First-principles data

formula & case & theory & remark & result \\
\hline
Cl at the coincidence-site interface formed by Ru(0001) and low (α) quartz SiO$_{2}$(0001) with O termination & substituting for Ru 0.2 Å from the interface plane, towards the SiO2, one solute atom per 0.82 nm², matched at 13:4 surface cells, rotated by 13.9°, SiO2 strained by -0.9% and -0.9% & r2SCAN meta-GGA & not checked against measurements; an idealized interface, with no sites tried inside the SiO2; a lower, rearranged form isn't counted; may depend strongly on the coverage; the solute relaxes over 1 Å off that site & segregation energy relative to a substitutional site in bulk Ru (negative = favorable segregation) -3.67 eV \\
Mg segregated to the (21-31) twin boundary of hcp Ru & solute on the Ru site 0.2 Å away from the interface plane, boundary area of 0.93 nm² per solute atom & r2SCAN meta-GGA & this method missed its lab check & segregation energy relative to a substitutional site in bulk Ru (negative = favorable segregation) -0.85 eV \\
Cr at the coincidence interface between Ru(0001) and β-Si$_{3}$N$_{4}$(0001) & 1.58 nm² of interface per solute atom, surface cell ratio 25:3, relative rotation 30°, residual Si$_{3}$N$_{4}$ strain 2.6% / 2.6% & RPBE & not checked against measurements; an idealized interface, with no sites tried inside the Si3N4 & min E$_{seg}$ vs. substitutional solute in bulk Ru (E$_{seg}$ < 0: segregation favored) -0.34 eV \\